{"formula": "CH₂CCHCH/Ru(10-15)", "xc": "rev-vdW-DF2", "remark": "this method missed its lab check", "ΔE_f [CH₄(g)/H₂(g) reference] [eV]": 2.80}
{"formula": "an interstitial N2 molecule in amorphous In-Ga-Zn oxide (In:Ga:Zn = 2:1:1)", "case": "at a site beside a void where it rests at charge 0 as an N2 molecule, with N bonded to no metal, and N bonded to no metal, Fermi level at the conduction band minimum, against N2 gas", "xc": "r2SCAN meta-GGA", "remark": "a learned potential made the glass; not checked against measurements; without dispersion; one site in one model", "energy of formation for charge state 0 [eV]": 1.20}
{"formula": "F_i in a-InGaZnO₄ (quench rate 270 K/ps)", "case": "at a site where it rests at charge -1 as a fluoride ion, with F bonded to Zn at 2.05 Å, Ga at 2.16 Å, In at 2.25 Å, Fermi level at the conduction band minimum, against ½F2", "xc": "DD-PBE0", "remark": "a learned potential made the glass; not checked against measurements; one site in one model", "energy of formation for charge state -1 [eV]": -4.28}
{"formula": "PH₂ adsorbed on Ni-terminated δ-Ni₂Si(100) (axes b < a < c)", "xc": "RPBE//rev-vdW-DF2", "remark": "the same calculation in rev-vdW-DF2 missed its lab check", "ΔE_f [PH₃(g)/H₂(g) reference] [eV]": -1.17}
{"formula": "adsorbed CH₃O on Rh(111) with preadsorbed CO at 9.9 per nm²", "case": "slab cell with a surface area of 1.01 nm²", "xc": "rev-vdW-DF2", "remark": "this method missed its lab check on clean surfaces", "formation energy taking CH₄(g), H₂O(g) and H₂(g) as reference states [eV]": 1.20, "change in adsorption energy relative to the clean surface (positive = weaker binding) [eV]": 0.36}
{"formula": "cyclo-C(CC)CCCHCHCH adsorption structure on Mo(321)", "xc": "RPBE//rev-vdW-DF2", "remark": "the same calculation in rev-vdW-DF2 missed its lab check", "ΔE_f [CH₄(g)/H₂(g) reference] [eV]": 9.54}
{"formula": "cyclo[C(CH₂CH₃)(SiCl₂)CHCHCHCH](ads) on NiSi(111), Ni/Si-terminated", "xc": "optB88-vdW//rev-vdW-DF2", "remark": "the same calculation in rev-vdW-DF2 missed its lab check", "E_form using CH₄, SiH₄, HCl and H₂ gases as references [eV]": 3.09}
{"formula": "SiHF₂* on Si-terminated PtSi(011) (setting with b < a < c)", "xc": "r2SCAN+rVV10//rev-vdW-DF2", "remark": "the same calculation in rev-vdW-DF2 missed its lab check", "formation energy taking HF(g), SiH₄(g) and H₂(g) as reference states [eV]": -3.58}
{"formula": "molecular N₂ trapped interstitially in an amorphous In/Ga/Zn oxide, In:Ga:Zn = 2:1:2", "case": "E_F at the conduction band minimum, N₂ gas reservoir, average for sites adjoining voids", "xc": "HISS", "remark": "a learned potential made the glass; not checked against measurements; without dispersion", "energy of formation for charge state 0 [eV]": 1.12}
{"formula": "CH₂/Co(0001)", "xc": "optB88-vdW//rev-vdW-DF2", "remark": "the same calculation in rev-vdW-DF2 missed its lab check", "ΔE_f [CH₄(g)/H₂(g) reference] [eV]": 0.91}
{"formula": "an O vacancy in amorphous In-Ga-Zn oxide (In:Ga:Zn = 10:1:1)", "case": "mean over sites, Fermi level at the conduction band minimum, against ½O2", "xc": "HSE06 hybrid DFT", "remark": "a learned potential made the glass; not checked against measurements", "energy of formation for charge state +2 [eV]": 2.17}
{"formula": "CH₃CH₂CHC on Al/Rh-terminated RhAl(110)", "xc": "rev-vdW-DF2", "remark": "this method missed its lab check", "ΔE_f [CH₄(g)/H₂(g) reference] [eV]": 3.59}